Calculated properties

When Ga4Ti3 (Immm) (ε_[100] = +1%, uniaxial) is calculated with r²SCAN, the a is 3.101 Å, the unit-cell edge length b is 4.056 Å, the c lattice constant is 17.59 Å, the mass density is 6.341 g/cc, the ⟨d_NN⟩ is 2.554 Å and the minimum first-shell distance around Ga is 2.403 Å.
When VHfS4 (I-4) is calculated with BEEF-vdW, the density of states N(E) averaged over approximately E_F ± 0.2 eV is 0.514 states/eV per atom, the spin polarization near E_F is 99.99 % and the highest spin magnetic moment among all atomic sites is 0.953 Bohr magnetons.
When Li6AsSb (P-6m2) is calculated with HSE, the average electron effective mass is 0.28 m_0.
When C4H12I4N2 (P-1) (at 1.5 GPa) is calculated with HSE, the calculated E_gap is 2.69 eV.
We ran GGA-PBEsol on lanthanum trihydride (P63/mmc) and found that its formation enthalpy is -0.63 eV per atom.
We ran HSE on CuAuBi2Te6 (Cm) (+0.8% uniaxial strain along [001]) and found that its calculated E_g^dir is 0.669 eV, its total energy per atom referenced to zero strain is 0.340 meV/atom and its uniaxial stress σ (positive in tension) is 0.402 GPa.
We ran HISS on AlHfZr4N6 (C2/m) (-1% biaxial strain parallel to (001)) and found that its calculated E_gap is 0.00 eV.
When zinc-blende Si0.5Sn0.5 is calculated with GLLB-SC, the harmonic average of the effective mass of holes over crystal directions is 0.114 m_0.
When PbSnAu6Rb2 (R3m) is calculated with r²SCAN, the volume per atom is 29.1 A^3/atom.
When ordered ScTeCl0.5Br0.5 (Cm) is calculated with HSE06+D3, the mean distance between the Sc site and its first-shell neighbors is 2.499 Å.
When Pt6PdFe5 (Immm) is calculated with r²SCAN, the calculated E_gap is 0.00 eV.
When W2RuCu (P4/mmm) is calculated with GGA-PBEsol (remark: without LO-TO splitting), the maximum zone-center phonon frequency (no LO-TO splitting) is 227 cm^-1.